| Compound | Case | Functional | Remark | Result |
|---|---|---|---|---|
| (101)-oriented alpha-cristobalite SiO2 with 4.9 Q3 Si-OH surface sites per nm² | band of the symmetric N-C stretch of CH3 bonded to N (3 modes per cell) at the reacting site after the step Mg-O-H* + Hf(NMe2)4 → Mg-O-Hf(NMe2)3* + HNMe2 (earlier: MgCp2 binds at O-H and loses Cp as CpH, then H2O replaces the grafted group's Cp with OH, releasing CpH), cell area 1.6 nm² | r²SCAN+rVV10 | not checked against measurements; the product may have lower forms | out-of-plane IR intensity per cell 42 km/mol |
| H/Si(100)-(2×1) at 1 ML coverage (one H on each dimerized Si) | band of the bend of SiH bonded to three Si (2 modes per cell) at the reacting site before the step Si-H* + HfCl4 → Si-HfCl3* + HCl, cell area 1.2 nm² | r²SCAN+rVV10 | not checked against measurements | out-of-plane IR intensity per cell 0.2 km/mol |
| β-Si3N4(0001) (NH2: 6.0 nm⁻², NH: 6.0 nm⁻²) | band of the scissor of NH2 bonded to Si (4 modes per cell) at the reacting site before the step Ru(chd)(CO)3 → Ru(chd)(CO)2* + CO (chd = 1,3-cyclohexadiene), cell area 1.5 nm² | r²SCAN+rVV10 | not checked against measurements | out-of-plane IR intensity per cell 130 km/mol |
| fluorinated monoclinic HfO2(-111), with 18.3 F per nm² | band of the Hf-F stretch of F bonded to two Hf (mixed with the antisymmetric Hf-F stretch of F bonded to three Hf; the higher in wavenumber of 2 such; 9 modes per cell), 1.3 nm² cell | rev-vdW-DF2 | not checked against measurements | out-of-plane IR intensity per cell 52 km/mol |
| (10-10) face of GaN whose topmost Ga atoms each carry one NH2 and whose topmost N atoms each carry one H | band of the N-H stretch of hydrogen-bonded NH2 bonded to Ga (one mode per cell) at the reacting site after the step N-H* + HfCl4 → N-HfCl3* + HCl, cell area 1.0 nm² | GGA-PBEsol | not checked against measurements; the product may have lower forms | out-of-plane IR intensity per cell 1.0 km/mol |
| hydroxyl-terminated α-Al2O3(0001) (15.3 μ-OH/nm²) | band of the bend of CH bonded to two C (the 9th highest in wavenumber of 9 such; one mode per cell) at the reacting site after the step O-H* + SiPh(OMe)3 → O-SiPh(OMe)2* + MeOH, cell area 1.4 nm² | GGA-PBEsol | not checked against measurements; the product may have lower forms; rough, from few k-points | per-cell infrared absorption intensity summed over x and y in the surface plane 29 km/mol |